Computed values

PBEsol predicts that Al$_7$Li (P4/mmm, tetragonal) has a density of 2.50 g/cm³ and a states at Fermi level of 0.36 per eV per atom.
r2SCAN predicts that K$_3$HS (R-3c, rhombohedral) has a density of 1.87 g/cm³, an energy above competing phases of 51 meV/atom and a cohesive energy of 2.39 eV/atom.
r2SCAN gives TlScPo$_2$ (R-3m, rhombohedral) a density of 8.12 g/cm³, an energy above competing phases of -41 meV/atom and a cohesive energy of 3.46 eV/atom.
r2SCAN gives KC$_2$N$_2$I (C2/m, monoclinic) a density of 2.40 g/cm³, an energy above competing phases of 634 meV/atom and a cohesive energy of 4.43 eV/atom.
r2SCAN gives ScAu$_3$Br$_6$ (P312, trigonal) a density of 6.22 g/cm³, an energy above competing phases of 54 meV/atom and a cohesive energy of 3.06 eV/atom.
r2SCAN gives Ca2YH2F5 (Imm2) a density of 3.71 g/cm³, an energy above competing phases of 137 meV/atom and a cohesive energy of 4.93 eV/atom.
r2SCAN+rVV10 gives NbInF$_6$ (R-3, rhombohedral) a density of 3.81 g/cm³, an energy above competing phases of 32 meV/atom and a cohesive energy of 4.85 eV/atom.
r2SCAN predicts that PdCaH$_2$ (P4/mmm, tetragonal) has a density of 5.14 g/cm³, an energy above competing phases of 9 meV/atom and a states at Fermi level of 0.25 per eV per atom.
PBE gives Pt$_2$CoCr (P4/mmm, tetragonal) a density of 15.05 g/cm³, an energy above competing phases of 37 meV/atom, a cohesive energy of 5.24 eV/atom and a states at Fermi level of 1.04 per eV per atom.
PBEsol gives Zr7N (R-3) a density of 6.73 g/cm³ and a states at Fermi level of 1.33 per eV per atom.
In experiments on Be2SiO4 (R-3), the density is 2.96 g/cm³ (phenacite, from X-ray cell). r2SCAN+rVV10 gives Be2SiO4 (R-3) a density of 2.98 g/cm³, an energy above competing phases of -19 meV/atom and a cohesive energy of 6.48 eV/atom.
r2SCAN predicts that LiSmCu2P2 (P-3m1) has a density of 6.23 g/cm³, an energy above competing phases of -48 meV/atom and a states at Fermi level of 0.06 per eV per atom.